DFT results

crystal	space group	case	theory	remark	result
amorphous form of InGaZnO$_{4}$	-	O atom (bonded to 1 In and 2 Ga; 3.20 Å from the defect) at an O vacancy (charge 0; the missing O was bonded to 3 In and 1 Ga; nearest metals Ga at 1.4 Å, In at 1.9 Å, In at 2.2 Å, In at 2.6 Å and Ga at 3.4 Å)	LAK on r²SCAN geometries	such values missed their lab check; a learned potential made the glass	¹⁷O quadrupole coupling C_Q (eQV_zz/h) 2.65 MHz
Ir(C$_{2}$H$_{5}$)F$_{5}$ on the mixed aluminum/iridium-terminated IrAl (110) surface	-	-	rev-vdW-DF2	-	total net Bader charge summed over the adsorbate atoms -1.63 e; Δφ on adsorption at 1.02 nm² per adsorbate 1.01 eV; highest-frequency harmonic mode of the adsorbate 3006 1/cm
copper cluster (3 atoms) on α-phase Al$_{2}$O$_{3}$(0001) (fluorinated, 15.3 μ-F per nm²)	-	no chemical reaction with the support	r²SCAN+rVV10	this method missed its lab check	energy of the heaped or upright form less the flat-lying form -0.20 eV
amorphous indium zinc oxide with an atomic In:Zn ratio of 1:5	-	O atom (bonded to 2 In and 2 Zn; 3.49 Å from the defect) at an O vacancy (charge +2; the missing O was bonded to 4 Zn; nearest metals Zn at 1.7 Å, Zn at 2.1 Å, Zn at 2.9 Å, Zn at 2.9 Å and Zn at 3.0 Å)	HSE06 on r²SCAN geometries	such values missed their lab check; a learned potential made the glass	¹⁷O quadrupole coupling C_Q (eQV_zz/h) 1.99 MHz
w-AlN	-	C atom occupying a N lattice site next to a N-site vacancy (C$_{\mathrm{N}}$–V$_{\mathrm{N}}$), in the lowest-energy configuration along its migration path	DFT-HSE06	a rival form or path lies close; not checked against measurements	lowest eigenvalue of the elastic dipole tensor in charge state +2, with the Fermi level at the VBM (positive for lattice expansion) 10.7 eV; middle eigenvalue of the elastic dipole tensor, charge state +2, E$_{F}$ at the valence band maximum (positive for lattice expansion) 11.1 eV; P$_{1}$ in the +2 charge state for E$_{F}$ = E$_{v}$ (elastic dipole principal values ordered P$_{1}$ ≥ P$_{2}$ ≥ P$_{3}$, positive for dilatation of the crystal) 22.6 eV
Br-for-P substitution in suspended monolayer black phosphorus	-	-	r²SCAN+rVV10	not checked against measurements	formation energy when neutral (from solid Br and black P) 0.97 eV; formation energy when neutral (with P from the monolayer itself and the rest from the elements) 1.06 eV
La$_{2}$O$_{3}$	P$\bar{3}$m1, no. 164	A-type structure, in shear on (10-11) along [-12-10], other stresses relaxed	DFT-PBEsol	not checked against measurements; the indices depend on the axes' setting, which may be turned 180° about c from the usual one	critical engineering shear strain at the stress peak 28 %
gas-phase dissociative electron attachment e⁻ + Pt(MeCp) → Pt⁻ + MeCp	-	-	B2GP-PLYP-D3(BJ)//ωB97X-D3(BJ)	not checked against measurements	thermodynamic threshold (T = 0 K) 0.81 eV
gas-phase ligand-exchange reaction SnCl$_{4}$ + BH$_{3}$ → SnHCl$_{3}$ + BH$_{2}$Cl	-	-	r²SCAN-D4//ωB97X-D3(BJ)	not checked against measurements	ΔH‡ (298 K, singlet path, vs. separated reactants) -13.3 kJ/mol
PF on the Si-terminated (111) surface of CoSi$_{2}$	-	-	rev-vdW-DF2	-	total net Bader charge summed over the adsorbate atoms -0.49 e; Δφ on adsorption at 1.12 nm² per adsorbate 0.10 eV; highest-frequency harmonic mode of the adsorbate 715 1/cm
bare Ru(0001) surface	-	reaction [C4H10O3P]* + HfI4 → I* + [C4H10O3P]HfI3* at a full inhibitor layer of butylphosphonic acid (bound by BuPO3H2 → PC4H10O3* + ½ H2; 5.7 per nm²), less one molecule per cell,, supercell area 1.57 nm², p$_{gas}$ = 10 Pa	transition-state theory on r²SCAN+rVV10	not checked against measurements; from a constrained structure, not a true saddle; includes a rearrangement of the surface; the reference layer relaxed to a lower form; the top may be a constrained point on the way into the layer; with estimated vibrations	Arrhenius activation energy of the reaction from the adsorbed state at 250 °C 1.44 eV; log10 of the prefactor of the reaction from the adsorbed state in s⁻¹ at 250 °C 13.4; log10 k$_{fwd}$ (k$_{fwd}$ in s⁻¹, adsorbed reactant) at 250 °C -0.5; log10 of the reaction probability per surface collision at 250 °C -14.5
isolated neutral He–Al diatomic system	-	lowest-energy state found, separate α and β spatial orbitals	scalar-relativistic Hartree-Fock	unlike r2SCAN's	N↑ − N↓ at 0.45 Å separation 3
S at the Rh/TiN coincidence phase boundary with (111) planes facing each other and Ti-terminated TiN	-	most stable site, solute coverage 1 atom per 1.00 nm², 16:13 coincidence cell, 13.9° rotation, TiN strained -0.4% and -0.4%	DFT-r2SCAN	an idealized interface, with no sites tried inside the TiN	shortest S–Rh interatomic distance involving the solute 2.29 angstrom; shortest S–Ti interatomic distance involving the solute 2.41 angstrom; Bader charge of the sulfur solute -0.59 e; magnetic moment of the S solute (Hirshfeld) 0.00 Bohr magnetons; Voronoi volume of the S solute 12.9 Å^3
wurtzite GaN alloyed with Sc at 41.7% of the cation sites	-	(0001) epitaxial film, +2% biaxial strain, alloy modeled by one Ga$_{28}$Sc$_{20}$N$_{48}$ SQS	DFT-PBEsol	not checked against measurements	electromechanical coupling coefficient k_t² 28.3 %
the gas-phase dissociative ionization e⁻ + BF2I → BFI⁺ + F + 2 e⁻	-	-	ωB97M-V//ωB97X-D3(BJ)	not checked against measurements	thermodynamic threshold (T = 0 K) 14.49 eV
La$_{2}$Te$_{5}$	Cmcm, no. 63	r2SCAN-optimized geometry with lattice parameters a < c < b	DFT-PBEsol	without dispersion, so weakly bound layers or chains may lie too far apart	ρ₀λ product along a (constant mean free path approximation) 16.4 ×10⁻¹⁶ Ω m²; product of bulk resistivity and electron mean free path for current along b, with constant mean free path 37600 ×10⁻¹⁶ Ω m²; (ρ₀λ)_c, constant mean free path 16.4 ×10⁻¹⁶ Ω m²; resistivity times electron mean free path (same λ for all states, from the directional mean of the conductivity) 24.7 ×10⁻¹⁶ Ω m²
SrAg$_{4}$Sb$_{2}$	R$\bar{3}$m, no. 166	relaxed using the r2SCAN functional	PBEsol + Boltzmann transport with a constant relaxation time	the same calculation in r2SCAN missed its lab check on Hall coefficients for a constant mean free path; the mean Hall coefficient's sign depends on the scattering that is assumed	initial slope dρ_H/dB of the ordinary Hall resistivity for B ∥ a at 295 K (negative if electron-like) -15.9 ×10⁻¹⁰ m³/C; low-field ordinary R$_{H}$ (295 K, H ∥ c) 24.3 ×10⁻¹⁰ m³/C; direction-averaged initial slope dρ_H/dB of the ordinary Hall resistivity at 295 K (negative if electron-like) -2.52 ×10⁻¹⁰ m³/C
HfO$_{2}$ in the tetragonal P42/nmc structure with Be replacing 3.12% of the cations, charge-balanced by vacancies on 1.56% of the O sites	-	coherent with the (001) plane of the polar phase at -2% biaxial strain, in its own most stable orientation, one SQS supercell (Hf$_{31}$BeO$_{63}$)	DFT-r2SCAN	not checked against measurements; the tetragonal cell is distorted, and is tetragonal only on average	shortest axis of the pseudocubic unit cell 4.944 angstrom; intermediate-length cell edge in the pseudocubic setting 5.116 angstrom; longest pseudocubic lattice parameter 5.143 angstrom
diamond cubic Si	Fd-3m	Cu on Si's site, charge 0, spin 1/2, about Cs symmetry, nucleus: Si with 3 Si at 2.34 to 2.37 Å and 1 Cu at 2.37 Å, with the most spin, mean of 2 alike	PBEsol on HSE06 geometries	not the lowest state that a search found; not HSE06's ground state; a mean over unlike nuclei or directions; may be spin-contaminated; sensitive to the k-mesh	spin density integrated over the atom's Voronoi cell 0.131 electrons
clean Si(001)-2×1, with one Ge atom just under the site	-	reaction SiH4(g) → SiH3* + H* (dissociative adsorption) at the two atoms of one dimer (bare Si and bare Si), 2.36 nm² cell	r²SCAN+rVV10	-	formed Si-Si bond length in the final state (FS) 2.34 angstrom; d_H-Si (new bond, final state) 1.49 angstrom
asymmetric 22.6° grain boundary (13 -11 3)/(7 13 -9) (Σ13) in fcc Rh	-	-	DFT-r2SCAN	-	largest interstitial void radius (void center to nearest nucleus) 2.21 angstrom
gas-phase reaction W(CO)5(py) → W(CO)4(py) + CO	-	py: pyridine	a collision-limit estimate on r²SCAN-D4//PBE0-D3(BJ)	not checked against measurements	upper limit of log10 k∞ (k∞ in s⁻¹) at 200 °C -2.3; upper limit of log10 k∞ (k∞ in s⁻¹) at 300 °C 1.3; upper limit of log10 k∞ (k∞ in s⁻¹) at 400 °C 3.9
bixbyite Y$_{2}$O$_{3}$	-	migration of the N$_{\mathrm{O}}$–V$_{\mathrm{O}}$ pair, path: the lowest for long-range travel, charge +1	DFT-PBEsol	a rival form or path lies close; not checked against measurements	lowest principal value of the elastic dipole difference, saddle point minus orientation-averaged ground state (positive = expansive) -0.6 eV; second-largest eigenvalue of the migration dipole tensor P$_{sad}$ − ⟨P$_{gs}$⟩, ground state averaged over its orientations, positive sign for dilation 4.3 eV; largest eigenvalue of ΔP$_{ij}$ = P$_{ij}$(saddle) − ⟨P$_{ij}$(ground state)⟩ averaged over orientations (positive for lattice expansion) 8.8 eV
an isolated pair of neutral Co and Rb atoms	-	lowest electronic state found, relative to the separate atoms	scalar-relativistic LDA	not checked against measurements	interaction potential at an internuclear distance of 0.25 Å 10190.3 eV; interaction potential at an internuclear distance of 0.3 Å 6742.1 eV; interaction potential at an internuclear distance of 0.35 Å 4458.4 eV; interaction potential at an internuclear distance of 0.4 Å 3069.6 eV; interaction potential at an internuclear distance of 0.45 Å 2199.7 eV; interaction potential at an internuclear distance of 0.5 Å 1608.8 eV